DFT results

| Compound | Functional | Remark | Result |
|---|---|---|---|
| film of Fm3̄m lithium fluoride (100) on Pbam lead zirconate (011) | r2SCAN+rVV10 | - | work of separation 0.419 J/m²; shortest distance across 1.99 Å; interface dipole -1.48 eV |
| film of P4mm barium titanate (110) on P4₂/mnm tin dioxide (110), lattice match 2 | r2SCAN+rVV10 | - | work of separation 1.62 J/m²; shortest distance across 2.03 Å; interface dipole -1.60 eV |
| film of Im3̄m iron(111) on R3̄c alumina(0001) | r2SCAN+rVV10 | this method failed a lab check: work of separation | work of separation 1.80 J/m² |
| Fm-3m NaBr(110) on F-43m CdS(110), fit 2 | r2SCAN+rVV10 | - | work of separation 0.688 J/m²; shortest distance across 2.77 Å; interface dipole -0.812 eV |
| film of P2₁/c lanthanum oxyorthosilicate (100) on C2/c tantalum pentoxide (110) | r2SCAN+rVV10 | - | work of separation 1.56 J/m²; shortest distance across 2.04 Å; interface dipole -1.76 eV |
| film of Pm3̄m HoRh(110) on F4̄3m cadmium telluride (110) | r2SCAN+rVV10 | this method failed a lab check: work of separation | work of separation 1.58 J/m² |
| Rh(001) on Li2O(111) (antifluorite structure) | r2SCAN+rVV10 | this method failed a lab check: a work of adhesion's change between two substrates | work of separation 1.06 J/m²; work of adhesion (at most twice the metal's surface energy) 1.06 J/m²; contact angle 131 degrees |
| film of P6₃mc aluminum nitride (101̄0) on P6₃/mmc sodium phosphide (101̄1) | r2SCAN+rVV10 | - | work of separation 1.16 J/m²; shortest distance across 2.39 Å; interface dipole 2.76 eV |
| Fm-3m Ir(110) on Cmce BaSiN2(010) | r2SCAN+rVV10 | this method failed a lab check: work of separation | work of separation 1.42 J/m² |
| film of P3̄m1 platinum diselenide (0001) on P6₃/mmc Pm(0001) | r2SCAN+rVV10 | - | work of separation 2.57 J/m²; shortest distance across 2.93 Å; contact potential 1.58 eV |
| film of Pm3̄m potassium magnesium fluoride (110) on P3₁21 barium zincate (011̄2) | r2SCAN+rVV10 | - | work of separation 1.52 J/m²; shortest distance across 2.02 Å; interface dipole 0.459 eV |
| Fm-3m AgCl(100) on Pnma PbCl2(001) | r2SCAN+rVV10 | - | work of separation 0.468 J/m²; shortest distance across 2.70 Å; interface dipole 0.582 eV |
| film of P6₃/mmc Zr₃Al₃C₅(0001) on F4̄3m boron arsenide (111)B | r2SCAN+rVV10 | this method failed a lab check: work of separation | work of separation 2.73 J/m² |
| film of Fm3̄m sodium chloride (100) on Fdd2 Ba₃P₄(010) | r2SCAN+rVV10 | - | work of separation 0.303 J/m²; shortest distance across 2.94 Å; interface dipole 0.182 eV |
| film of Pnma strontium hafnate (010) on I4mm PZT 50/50 (110) [perovskite (100)] | r2SCAN+rVV10 | - | work of separation 2.94 J/m²; shortest distance across 1.93 Å; interface dipole -1.55 eV |
| film of R3̄m PdCoO₂(011̄5) on Pnma Ru₂Si(100) | r2SCAN+rVV10 | - | work of separation 3.91 J/m²; shortest distance across 1.99 Å; contact potential -0.258 eV |